First-principles data

bare Ru(0001) surface, reaction HfCp2Cl2 → C10H9Cl2Hf* + H* (by C-H scission; HfCp2Cl2 = dichlorobis(cyclopentadienyl)hafnium) at a full inhibitor layer of acetylacetone (enol) (bound by Hacac → C5H7O2* + ½ H2; 2.5 per nm²), 1.57 nm² cell by r2SCAN+rVV10 (remark: an unconfirmed saddle; the inhibitors move aside, over an unknown barrier) → reacting C-H distance at the transition state 1.57 Å, reacting H-Ru distance at the transition state 1.64 Å, reacting C-Ru distance at the transition state 2.05 Å
free pair of neutral copper and antimony atoms, lowest electronic state found, relative to the separate atoms by scalar-relativistic Hartree-Fock (remark: not checked against measurements) → interaction energy at a separation of 2.2 Å 0.278 eV
Ru$_{5}$Si$_{3}$ in No. 55, r2SCAN structure, axes c < a < b by PBEsol + Boltzmann transport with a constant mean free path (remark: the same calculation in r2SCAN missed its lab check; the mean Hall coefficient's sign depends on the scattering that is assumed; so anisotropic that a polycrystal's value can lie far from the mean) → ordinary low-field Hall coefficient R$_{H}$ for B ∥ a at 295 K (negative for electrons) 0.581 ×10⁻¹⁰ m³/C, ordinary R$_{H}$ (B ∥ b, B → 0, 295 K) 1.71 ×10⁻¹⁰ m³/C, R$_{H}$ (ordinary, B → 0, B ∥ c, T = 295 K, negative if electron-like) -1.04 ×10⁻¹⁰ m³/C, direction-averaged ordinary low-field Hall coefficient R$_{H}$ at 295 K (negative for electrons) 0.418 ×10⁻¹⁰ m³/C
ZrO$_{2}$ + 6.25 at.% Sb (cation basis), orthorhombic Pbca, antipolar, with 1.56% of O sites empty to balance the dopant charge, stress-free, one quasi-random Zr30Sb2O63 cell by r2SCAN+rVV10 (remark: not checked against measurements) → total energy relative to the ferroelectric orthorhombic phase (Pca21) -2.1 meV per formula unit
gas-phase dissociative electron attachment e⁻ + MoO2Cl(OMe) → MoO2Cl⁻ + OCH3 by ωB97M-V//ωB97X-D3(BJ) (remark: not checked against measurements; unsure, as CCSD(T) disagrees; a ground state's spin is unsure) → thermodynamic threshold energy at 0 K 1.48 eV
the aqueous cleavage of the Si-O bond of SiF3-OPO(OH)2 (a cluster model of phosphosilicate glass) by HF2⁻, 3 further explicit waters, etchant at 1 mol/L, associative path by PBE0-D3(BJ)/SMD//B3LYP-D4 (remark: this method missed its lab check; the change with temperature is unreliable) → common logarithm of the transition-state theory (TST) rate per bond per second in 1 molar etchant at 80 °C 8.3
bare Cu(111), reaction Ru(tmm)(CO)3 → Ru(tmm)(CO)2* + CO* (Ru(tmm)(CO)3 = tricarbonyl(trimethylenemethane)ruthenium) at a full inhibitor layer of pyridine (bound by pyridine → C5H4N* + ½ H2; 4.7 per nm²), less one molecule per cell,, 1.48 nm² cell, gas at 10 Pa by transition-state theory on r2SCAN+rVV10 (remark: not checked against measurements; an unconfirmed saddle; the inhibitors move aside, over an unknown barrier; the product can fall back, so it assumes a further step that takes 1 s; with estimated vibrations) → log10(net TOF / s⁻¹) at 150 °C, without competing reactions -21.8, log10(net TOF / s⁻¹) at 250 °C, without competing reactions -20.2, log10(net TOF / s⁻¹) at 350 °C, without competing reactions -19.0
H at the Σ5 (001) twist grain boundary in bcc Mo, one solute atom per 0.99 nm² by DFT-r2SCAN (remark: this method missed its lab check) → solute trapping energy at the most stable trap site relative to an interstitial site in bulk Mo, negative if trapped -0.91 eV
Cu substituting for Ru at the RuAl(110)/Ti-terminated TiN(111) coincidence interface, one solute atom per 1.64 nm², matched at 13:21 surface cells, rotated by 11.3°, TiN strained by 1.7% and -1.2% by DFT-PBEsol (remark: the same calculation in r2SCAN missed its lab check; an idealized interface, with no sites tried inside the TiN; the conductor would break within itself first) → ΔW$_{sep}$ per solute atom (Rice-Wang), solute on the RuAl fracture surface, negative for embrittlement -0.62 eV
monoclinic ZrO$_{2}$, Si on the Zr site, net spin 0 μB at charge 0 and 1 μB at charge -1, in a metastable form at charge -1 by DD-r2SCAN + one-dimensional multiphonon theory with HSE06 coupling (remark: from an extrapolated curve; near or past the s-wave limit, so it only shows fast capture; such values missed their lab check badly, and real capture can be far faster) → direct non-radiative multiphonon capture cross-section for electrons at 300 K, defect initially in charge state 0 3.2e-14 cm²
an isolated pair of neutral Zn and Re atoms, lowest electronic state found, relative to the separate atoms by scalar-relativistic r2SCAN (remark: not checked against measurements; lacks spin-orbit coupling, which matters here) → interaction energy at a separation of 1 Å 162.9 eV, interaction energy at a separation of 1.1 Å 102.4 eV, interaction energy at a separation of 1.2 Å 65.23 eV, interaction energy at a separation of 1.3 Å 42.27 eV, interaction energy at a separation of 1.4 Å 27.39 eV, interaction energy at a separation of 1.5 Å 17.75 eV
amorphous SiO$_{2}$ surface with an OH density of 4.1 nm⁻², reaction O-[C4H12NSi]* + MoOCl4 → O-MoCl4(O[C4H12NSi])* at a full inhibitor layer of bis(dimethylamino)dimethylsilane (bound by SiMe2(NMe2)2 + H* → SiC4H12N* + C2H7N; 2.1 per nm²), less one molecule per cell,, 1.45 nm² cell, gas at 10 Pa by transition-state theory on optB88-vdW//r2SCAN+rVV10 (remark: not checked against measurements; one patch of a glass that a learned potential made; the adsorbed precursor is ionized, so this holds only at about one per cell; the reference layer relaxed to a lower form; the slab has a lower form; with estimated vibrations) → log10 of the surface reaction rate constant relative to the adsorbed state, k in s⁻¹, T = 400 °C -4.1
gaseous SiH2(py)⁻, doublet, anion of: dihydrido(pyridine)silicon by ωB97X-D3(BJ) → distance from central Si to ligand H 1.540 Å, silicon–nitrogen distance 1.867 Å, angle between two Si–H bonds 94 deg, θ_H-Si-N 96 deg
intermediate of the gas-phase ligand exchange Pt(MeCp)(CH3)3 + AlH(CH3)2 → PtH(MeCp)(CH3)2 + Al(CH3)3, singlet, with both the old and the new bonds by PW6B95-D3(BJ)//ωB97X-D3(BJ) (remark: not checked against measurements) → H$_{rel}$ (298 K, separated reactants as zero) -30.4 kJ/mol
C$_{2}$H$_{5}$ adsorbed on CsCl-type RuSi(110) with Ru/Si termination by rev-vdW-DF2 (remark: this method missed its lab check) → formation energy (reference species: CH$_{4}$(g), H$_{2}$(g)) 1.23 eV
the transition state of the gas-phase reaction NH3 + SiH(OSiH3)3 → H2 + Si(NH2)(OSiH3)3, singlet path; second reactant: a molecular model of a hydride; surface modeled: silica by ωB97X-D3(BJ) → bond-forming Si···N distance 1.85 Å, Mayer bond order between the bond-forming Si and N atoms 0.82
indium gallium oxide (amorphous, 1 In per 5 Ga), O atom (bonded to 3 Ga; 2.70 Å from the defect) at an O vacancy holding one H (charge -1; as H on metal; the missing O was bonded to 3 Ga; nearest metals Ga at 1.6 Å, In at 1.8 Å, Ga at 2.1 Å, Ga at 3.1 Å and Ga at 3.4 Å) by LAK on r2SCAN geometries (remark: such values missed their lab check; a learned potential made the glass; metals trap two of the electrons, and in HSE06 such forms are almost never as stable as charge +1) → ¹⁷O quadrupole coupling constant (C_Q) 4.34 MHz
H-terminated Si(001)-(2×1) under +3.0% in-plane strain, reaction H* + H* → H2(g) (recombinative desorption) at neighbouring atoms of two dimers in one row (Si-H and Si-H), 2.51 nm² cell by transition-state theory on HSE06-D3(BJ)//r2SCAN+rVV10 (remark: r2SCAN+rVV10 missed its lab check on barriers) → log10 k (k in s⁻¹) at 400 °C -3.3, log10 k (k in s⁻¹) at 600 °C 0.7, log10 k (k in s⁻¹) at 800 °C 3.2, log10 k (k in s⁻¹) at 1000 °C 4.9
an isolated pair of neutral Ar and Hf atoms, lowest electronic state found, head-on collision, by centre-of-mass energy by scalar-relativistic Hartree-Fock (remark: not checked against measurements) → classical turning point at 300 eV 0.835 Å, classical turning point at 1000 eV 0.592 Å, classical turning point at 3000 eV 0.4206 Å
pre-reaction complex for the gas-phase reaction Mo(CO)5 + SiH3OH → MoH(OSiH3)(CO)5, singlet; second reactant: a molecular model of a lone silanol, in its smallest model; surface modeled: silica by PBE0-D3(BJ)//ωB97X-D3(BJ) (remark: not checked against measurements) → H$_{rel}$ (298 K, separated reactants as zero) -76.5 kJ/mol
Si–O bond cleavage in Si(OSiH$_{3}$)F$_{2}$-OSiH$_{3}$ (a cluster model of SiO$_{2}$) by HF$_{2}$⁻ in aqueous solution, 3 further explicit waters, etchant at 1 mol/L, associative path by ωB97M-V/C-PCM//B3LYP-D4 (remark: this method missed its lab check; in ωB97M-V/SMD it lies below a neighboring minimum, so is no barrier from that side) → Gibbs free energy of the first transition state (Si-F bond formation) relative to the separated reactants at 25 °C 29.5 kJ/mol
surface reaction cyclo[C(C)CCHCHCH]* → CHCHCHC(C)C* over the Ni/Si-terminated (111) plane of NiSi by rev-vdW-DF2 (remark: not checked against measurements; the surface itself rearranges) → surface reaction energy ΔE, each adsorbate in its own cell 1.12 eV
Si$_{0.5}$Ge$_{0.5}$(100)-(2×1) with the dangling bond of each dimer atom saturated by one H, reaction Ge-H* + Ge2H6 → Ge-GeH2(GeH3)* + H2, 1.22 nm² cell, gas at 10 Pa by transition-state theory on r2SCAN+rVV10 (remark: this method missed its lab check on sticking probabilities; a lower path may exist; one random arrangement of the alloy) → log10(net TOF / s⁻¹) at 150 °C, without competing reactions -19.2, log10(net TOF / s⁻¹) at 250 °C, without competing reactions -15.4, log10(net TOF / s⁻¹) at 350 °C, without competing reactions -12.8, log10(net TOF / s⁻¹) at 450 °C, without competing reactions -10.9
substitutional Cu on the Ta site in amorphous Ru$_{50}$Ta$_{50}$, mean over sites by PBEsol on r2SCAN geometries (remark: not checked against measurements; a learned potential made the glass; only 2 sites gave a value) → site-substitution energy against elemental bulk Cu and Ta 0.97 eV
solution-phase Si–Br scission by H$_{3}$PO$_{4}$ (halogen-etched silicon model cluster Si(SiH$_{3}$)$_{3}$–Br, water as solvent), 3 further explicit waters, etchant at 1 mol/L, associative path by ωB97M-V/SMD//B3LYP-D4 (remark: this method missed its lab check; rough, as its top isn't a saddle) → activation free energy at 25 °C (largest rise from the reactants or any earlier minimum) 49.7 kJ/mol, common logarithm of the transition-state theory (TST) rate per bond per second in 1 molar etchant at 25 °C 4.1, log10 k$_{Eyring}$ (second order, per bond, k in L mol⁻¹ s⁻¹, dilute limit, 25 °C) 4.1
C-type Y$_{2}$O$_{3}$, Ta on the Y site, on the 24d site with 6 O neighbours at a mean 2.28 Å by r2SCAN with HSE06 band edges (remark: a further charge may be stable) → maximum stable charge state 2 e
C at the Σ3 (111)[1-10] symmetric tilt grain boundary in bcc W, 1.44 solute atoms per nm² by DFT-PBEsol (remark: the same calculation in r2SCAN missed its lab check) → segregation energy at the most favorable segregation site, referenced to the lowest-energy bulk W site (negative means segregation is favorable) -3.11 eV
indium gallium oxide (amorphous, 1 In per 1 Ga), In atom (neighbours O at 2.01, 2.06, 2.09, 2.27 and 2.54 Å; nearest metal Ga at 3.30 Å; 3.92 Å from the defect) at an O vacancy holding one H (charge 0; as H on metal; the missing O was bonded to 1 In and 2 Ga; nearest metals In at 1.6 Å, Ga at 2.0 Å, Ga at 2.7 Å, Ga at 3.5 Å and In at 3.7 Å) by LAK on r2SCAN geometries (remark: a learned potential made the glass; this form is never the stable one in HSE06) → s-like net spin within the atom's PAW radius 0.002 electrons, p contribution to the atom's net spin in its projector augmented-wave (PAW) sphere 0.001 electrons, atomic d spin population ρ$_{d}$ within the PAW radius 0.001 electrons
amorphous In-Ga-Zn oxide (In:Ga:Zn = 2:1:3), Ga atom (bonded to 4 O at 1.77 to 1.90 Å), defect-free, quenched sample 2 by LAK on r2SCAN geometries (remark: such values missed their lab check; a learned potential made the glass) → gallium-71 quadrupolar coupling C_Q -15.0 MHz
polar o-ZrO$_{2}$ with 25% of the cations replaced by Ce, stress-free, one quasi-random Zr24Ce8O64 cell by r2SCAN+rVV10 (remark: the polar phase is strongly distorted) → volume per cation 35.81 Å³, ⟨δ$_{polar}$⟩ of the anions from fluorite sites 0.209 Å
amorphous phase of In-Ga-Zn-O with 10:1:1 cation stoichiometry, O atom (bonded to 3 In and 1 Zn; 3.28 Å from the defect) at an O vacancy holding one H (charge +1; as H on metal; the missing O was bonded to 3 In; nearest metals In at 2.1 Å, In at 2.3 Å, In at 2.4 Å, In at 2.9 Å and Zn at 3.2 Å) by DFT-r2SCAN (remark: such values missed their lab check; a learned potential made the glass) → ¹⁷O quadrupole coupling constant (C_Q) 3.16 MHz, electric field gradient asymmetry parameter 0.48
bixbyite In$_{2}$O$_{3}$, C on the O site neighboring Zn on the In site, charge +3, C1 symmetry, atom: the defect's C, with 2 O and 1 Zn as neighbours by DFT-r2SCAN → largest eigenvalue of the on-site force-constant matrix (all other atoms held fixed) 55.5 eV/Å², second-largest eigenvalue of the single-atom Hessian (all other atoms frozen) 49.6 eV/Å², on-site force constant along the softest direction (all other atoms fixed) 5.60 eV/Å²